Simulation summary

Within r²SCAN, K10Cu3O7 (space group P1, no. 1) is found to have an E_form of -1.13 eV/atom.
Within r²SCAN, Li2SrCa3 (space group P6/mmm, no. 191) is found to have an E_form of 0.12 eV/atom.
Ac3BiSe3 (space group R3c, no. 161) was studied in r2SCAN+rVV10, where its E_form equals -2.06 eV/atom.
Within r²SCAN, Co4Be11Si3 (space group P3m1, no. 156) is found to have an E_form of -0.18 eV/atom.